Calculated properties

HSE06 run on cubic In2O3, (V_In + N_O) complex, charge 0, spin 1, on the In site with 6 O at a mean 2.19 Å, about C1 symmetry, nucleus: In with 5 O at 2.09 to 2.18 Å, 3.47 Å from the atom with the most spin (remark: the isotropic part lacks core polarization) finished: isotropic ¹¹⁵In hyperfine coupling a = 9.78 MHz, axial ¹¹⁵In hyperfine coupling b (A∥ = a + 2b) = 2.91 MHz